Calculated properties

Calculations on the SmZnTl(20-23) surface in P63/mmc (outermost layer a half layer of Sm, subsurface Zn) with DFT-r2SCAN yield an outward relaxation of surface Sm atoms relative to the slab center of -0.31 Å.